DFT results

| Compound | System | Functional | Smallest H–Zr–H bond angle [°] | Largest H–Zr–H bond angle [°] |
|---|---|---|---|---|
| gaseous ZrCpH3⁻ | doublet, anion of: (cyclopentadienyl)trihydridozirconium | ωB97X-D3(BJ) | 101 | 107 |